Simulation summary

Compound	Space group	System	Functional	Remark	Formation energy [eV per atom]	observed
Cd3BeS2Te2	Pm	-	r²SCAN	-	-0.6	-
W$_4$N$_3$	Cmmm, orthorhombic	-	HSE	doubtful: it includes the strain energy of another functional's geometry	-0.1	-
sodium hydrogen selenide	P4mm, tetragonal	-	PET-OMAD-S+D3(BJ) (machine-learned potential)	-	-0.5	NaHSe (phase not stated): formation enthalpy = -27.8 kcal/mol (298 K)
ZrZnSnAl	Pmmm, orthorhombic	-	GGA-PBEsol	-	-0.3	-
Ba$_3$Ag$_2$Bi$_4$	C2/m, monoclinic	-	optB88-vdW	doubtful: it includes the strain energy of another functional's geometry	-0.6	-
La2OS2	P4/nmm	-	HSE06+D3(BJ)	-	-2.9	-
Ba3Sc2O7	I4/mmm	-	MACE-MPA-0 (machine-learned potential)	-	-2.9	-
Ac$_2$SeH$_4$	R-3m, rhombohedral	-	SevenNet-0 (machine-learned potential)	-	-1.0	-
CsRbI$_2$O$_6$	Pm, monoclinic	-	HSE	-	-1.0	-
La$_4$PTe$_2$O	P2/m, monoclinic	-	LAK	doubtful: it includes the strain energy of another functional's geometry	-2.0	-
CdAlH$_5$	Immm, orthorhombic	-	RPA@r2SCAN	-	0.1	-
Mg$_2$SeTe	Cm, monoclinic	Cm order	GGA-PBEsol	-	-1.0	-